DFT results

Crystal & Space group & Functional & Directionally averaged Drude plasma energy [eV] \\
\hline
tetragonal Rh2TiSn & I4/mmm & r²SCAN, from the Fermi surface & 2.65 \\
tetragonal ThCu4Al8 & I4/mmm & r²SCAN, from the Fermi surface & 4.28 \\
rhombohedral Sr2Pd3In & R-3m & r²SCAN, from the Fermi surface & 3.97 \\
Heusler Pd2ZrAl & Fm-3m & r²SCAN, from the Fermi surface & 4.69 \\
orthorhombic Sr3ReN4 & Fmm2 & r²SCAN, from the Fermi surface & 2.57 \\
orthorhombic Hf3C2N & Immm & r²SCAN, from the Fermi surface & 5.78 \\
ZrAu3 & Pmmn & r²SCAN, from the Fermi surface & 4.35 \\
V3Co & Pm-3n & r²SCAN, from the Fermi surface & 3.56 \\
rhombohedral In5Te6 & R-3m & r²SCAN+rVV10, from the Fermi surface & 4.13 \\
rhombohedral BaGa & R-3m & r²SCAN+rVV10, from the Fermi surface & 1.55 \\
hexagonal Zr2TiN & P63/mmc & r²SCAN, from the Fermi surface & 3.27 \\
hexagonal CaCuGe & P-6m2 & r²SCAN, from the Fermi surface & 5.22 \\
tetragonal Ta2Se & P4/nmm & r²SCAN, from the Fermi surface & 2.75 \\
A15 Mo3Ir & - & r²SCAN, from the Fermi surface & 4.32 \\
orthorhombic TiWNi6 & Pmm2 & r²SCAN, from the Fermi surface & 3.25 \\
orthorhombic TaAl & Cmmm & r²SCAN, from the Fermi surface & 5.25 \\